First-principles data

Crystal  Symmetry  Case  Functional  Remark  Result
Sr2Ba2Mg2P2BiSb  Cm  -  PET-MAD-S 1.6 (machine-learned potential)  -  lowest zone-centre optic mode frequency (negative when imaginary) 44.27 cm^-1
CaSb  P63/mmc  under biaxial strain of +4.5% in the (0001) plane  DFT (PBEsol)  doubtful: the k-mesh, or the interpolation on it, may be too coarse  E(ε) − E(0) 31.72 meV atom⁻¹; mean in-plane stress σ_∥ (positive = tensile) 3.151 GPa